According to scalar-relativistic r2SCAN, the Y–Pb pair (neutral atoms, isolated) (lowest electronic state found, spin-unrestricted) has a ⟨S²⟩ at 0.35 Å of 0.75, a ⟨S²⟩ at 0.4 Å of 3.78, a ⟨S²⟩ at 0.45 Å of 15.75, a ⟨S²⟩ at 0.5 Å of 4.67, a ⟨S²⟩ at 0.6 Å of 3.77 and a ⟨S²⟩ at 0.7 Å of 0.75.
According to scalar-relativistic r2SCAN, the F–Cu pair (neutral atoms, isolated) (lowest electronic state found, spin-unrestricted) has a ⟨S²⟩ at 0.15 Å of 0.00, a ⟨S²⟩ at 0.2 Å of 0.00, a ⟨S²⟩ at 0.25 Å of 0.00, a ⟨S²⟩ at 0.3 Å of 0.00, a ⟨S²⟩ at 0.35 Å of 0.00 and a ⟨S²⟩ at 0.4 Å of 0.00.
At the scalar-relativistic r2SCAN level, the Rb–Cd pair (neutral atoms, isolated) (lowest electronic state found, spin-unrestricted) shows a ⟨S²⟩ at 0.7 Å of 3.76, a ⟨S²⟩ at 0.8 Å of 0.77, a ⟨S²⟩ at 0.9 Å of 0.76, a ⟨S²⟩ at 1 Å of 0.76, a ⟨S²⟩ at 1.1 Å of 0.76 and a ⟨S²⟩ at 1.2 Å of 0.76.
According to scalar-relativistic r2SCAN, the Ni–Pt pair (neutral atoms, isolated) (lowest electronic state found, spin-unrestricted) has a ⟨S²⟩ at 1.4 Å of 2.02, a ⟨S²⟩ at 1.5 Å of 2.02, a ⟨S²⟩ at 1.6 Å of 2.02, a ⟨S²⟩ at 1.8 Å of 2.01 and a ⟨S²⟩ at 2 Å of 2.02.
At the scalar-relativistic r2SCAN level, the Kr–Te pair (neutral atoms, isolated) (lowest electronic state found, spin-unrestricted) shows a ⟨S²⟩ at 2.2 Å of 0.00, a ⟨S²⟩ at 2.4 Å of 0.00, a ⟨S²⟩ at 2.6 Å of 0.00, a ⟨S²⟩ at 2.8 Å of 2.01, a ⟨S²⟩ at 3 Å of 2.01 and a ⟨S²⟩ at 3.25 Å of 2.01.
At the scalar-relativistic r2SCAN level, the As–Re pair (neutral atoms, isolated) (lowest electronic state found, spin-unrestricted) shows a ⟨S²⟩ at 1.4 Å of 1.00, a ⟨S²⟩ at 1.5 Å of 1.00, a ⟨S²⟩ at 1.6 Å of 1.00, a ⟨S²⟩ at 1.8 Å of 1.01, a ⟨S²⟩ at 2 Å of 2.18 and a ⟨S²⟩ at 2.2 Å of 2.57.
According to scalar-relativistic r2SCAN, an isolated pair of neutral C and Sr atoms (lowest electronic state found, spin-unrestricted) has a ⟨S²⟩ at 0.9 Å of 0.00, a ⟨S²⟩ at 1 Å of 0.00, a ⟨S²⟩ at 1.1 Å of 0.00, a ⟨S²⟩ at 1.2 Å of 0.00, a ⟨S²⟩ at 1.3 Å of 0.00 and a ⟨S²⟩ at 1.4 Å of 0.00.
According to scalar-relativistic r2SCAN, the O–Au pair (neutral atoms, isolated) (lowest electronic state found, spin-unrestricted) has a ⟨S²⟩ at 1.8 Å of 0.76.
According to scalar-relativistic r2SCAN, the C–N pair (neutral atoms, isolated) (lowest electronic state found, spin-unrestricted) has a ⟨S²⟩ at 0.25 Å of 0.75, a ⟨S²⟩ at 0.3 Å of 0.75, a ⟨S²⟩ at 0.35 Å of 0.75, a ⟨S²⟩ at 0.4 Å of 0.75, a ⟨S²⟩ at 0.45 Å of 0.75 and a ⟨S²⟩ at 0.5 Å of 0.75.
At the scalar-relativistic r2SCAN level, the S–Co pair (neutral atoms, isolated) (lowest electronic state found, spin-unrestricted) shows a ⟨S²⟩ at 0.5 Å of 0.75, a ⟨S²⟩ at 0.6 Å of 0.76, a ⟨S²⟩ at 0.7 Å of 0.76, a ⟨S²⟩ at 0.8 Å of 0.76, a ⟨S²⟩ at 0.9 Å of 0.76 and a ⟨S²⟩ at 1 Å of 3.76.
According to scalar-relativistic r2SCAN, the Cr–Cu pair (neutral atoms, isolated) (lowest electronic state found, spin-unrestricted) has a ⟨S²⟩ at 2 Å of 8.85 and a ⟨S²⟩ at 2.2 Å of 8.88.
At the scalar-relativistic r2SCAN level, the I–Ta pair (neutral atoms, isolated) (lowest electronic state found, spin-unrestricted) shows a ⟨S²⟩ at 1.5 Å of 1.01, a ⟨S²⟩ at 1.6 Å of 1.01, a ⟨S²⟩ at 1.8 Å of 1.01, a ⟨S²⟩ at 2 Å of 1.01, a ⟨S²⟩ at 2.2 Å of 6.02 and a ⟨S²⟩ at 2.4 Å of 6.02.
According to scalar-relativistic r2SCAN, the S–Pb pair (neutral atoms, isolated) (lowest electronic state found, spin-unrestricted) has a ⟨S²⟩ at 1.3 Å of 0.00, a ⟨S²⟩ at 1.4 Å of 0.00, a ⟨S²⟩ at 1.5 Å of 0.00, a ⟨S²⟩ at 1.6 Å of 0.00, a ⟨S²⟩ at 1.8 Å of 0.00 and a ⟨S²⟩ at 2 Å of 0.00.
According to scalar-relativistic r2SCAN, an isolated pair of neutral Ti and Mo atoms (lowest electronic state found, spin-unrestricted) has a ⟨S²⟩ at 0.6 Å of 0.00, a ⟨S²⟩ at 0.7 Å of 0.00, a ⟨S²⟩ at 0.8 Å of 0.05, a ⟨S²⟩ at 0.9 Å of 0.00, a ⟨S²⟩ at 1 Å of 0.00 and a ⟨S²⟩ at 1.1 Å of 0.00.
According to scalar-relativistic r2SCAN, the V–Te pair (neutral atoms, isolated) (lowest electronic state found, spin-unrestricted) has a ⟨S²⟩ at 0.7 Å of 0.78, a ⟨S²⟩ at 0.8 Å of 0.75, a ⟨S²⟩ at 0.9 Å of 0.75, a ⟨S²⟩ at 1 Å of 0.77, a ⟨S²⟩ at 1.1 Å of 8.77 and a ⟨S²⟩ at 1.2 Å of 8.77.
According to scalar-relativistic r2SCAN, an isolated pair of neutral Ni and Pb atoms (lowest electronic state found, spin-unrestricted) has a ⟨S²⟩ at 1.4 Å of 2.01, a ⟨S²⟩ at 1.5 Å of 2.01, a ⟨S²⟩ at 1.6 Å of 0.00, a ⟨S²⟩ at 1.8 Å of 0.00, a ⟨S²⟩ at 2 Å of 0.14 and a ⟨S²⟩ at 2.2 Å of 0.55.
According to scalar-relativistic r2SCAN, the Fe–I pair (neutral atoms, isolated) (lowest electronic state found, spin-unrestricted) has a ⟨S²⟩ at 2.2 Å of 3.84.
According to scalar-relativistic r2SCAN, an isolated pair of neutral Ag and In atoms (lowest electronic state found, spin-unrestricted) has a ⟨S²⟩ at 0.35 Å of 6.03, a ⟨S²⟩ at 0.4 Å of 2.01, a ⟨S²⟩ at 0.45 Å of 0.00, a ⟨S²⟩ at 0.5 Å of 12.01, a ⟨S²⟩ at 0.6 Å of 1.02 and a ⟨S²⟩ at 0.7 Å of 2.01.
According to scalar-relativistic r2SCAN, the Ga–Re pair (neutral atoms, isolated) (lowest electronic state found, spin-unrestricted) has a ⟨S²⟩ at 0.8 Å of 0.00, a ⟨S²⟩ at 0.9 Å of 0.00, a ⟨S²⟩ at 1 Å of 0.00, a ⟨S²⟩ at 1.1 Å of 0.00, a ⟨S²⟩ at 1.2 Å of 2.02 and a ⟨S²⟩ at 1.3 Å of 2.01.
At the scalar-relativistic r2SCAN level, the K–Co pair (neutral atoms, isolated) (lowest electronic state found, spin-unrestricted) shows a ⟨S²⟩ at 1.1 Å of 0.00, a ⟨S²⟩ at 1.2 Å of 0.00, a ⟨S²⟩ at 1.3 Å of 0.00, a ⟨S²⟩ at 1.4 Å of 0.00, a ⟨S²⟩ at 1.5 Å of 0.00 and a ⟨S²⟩ at 1.6 Å of 2.03.
At the scalar-relativistic r2SCAN level, the K–Ba pair (neutral atoms, isolated) (lowest electronic state found, spin-unrestricted) shows a ⟨S²⟩ at 0.6 Å of 0.75, a ⟨S²⟩ at 0.7 Å of 0.75, a ⟨S²⟩ at 0.8 Å of 0.76, a ⟨S²⟩ at 0.9 Å of 0.76, a ⟨S²⟩ at 1 Å of 3.76 and a ⟨S²⟩ at 1.1 Å of 8.76.
According to scalar-relativistic r2SCAN, the Ne–Na pair (neutral atoms, isolated) (lowest electronic state found, spin-unrestricted) has a ⟨S²⟩ at 0.35 Å of 3.75, a ⟨S²⟩ at 0.4 Å of 3.75, a ⟨S²⟩ at 0.45 Å of 3.75, a ⟨S²⟩ at 0.5 Å of 3.75, a ⟨S²⟩ at 0.6 Å of 0.78 and a ⟨S²⟩ at 0.7 Å of 0.78.
According to scalar-relativistic r2SCAN, the N–Hf pair (neutral atoms, isolated) (lowest electronic state found, spin-unrestricted) has a ⟨S²⟩ at 1.1 Å of 0.75, a ⟨S²⟩ at 1.2 Å of 0.75, a ⟨S²⟩ at 1.3 Å of 0.75, a ⟨S²⟩ at 1.4 Å of 0.75 and a ⟨S²⟩ at 1.5 Å of 0.76.
According to scalar-relativistic r2SCAN, the K–Rh pair (neutral atoms, isolated) (lowest electronic state found, spin-unrestricted) has a ⟨S²⟩ at 0.6 Å of 0.00, a ⟨S²⟩ at 0.7 Å of 0.00, a ⟨S²⟩ at 0.8 Å of 0.00, a ⟨S²⟩ at 0.9 Å of 0.00, a ⟨S²⟩ at 1 Å of 0.00 and a ⟨S²⟩ at 1.1 Å of 0.00.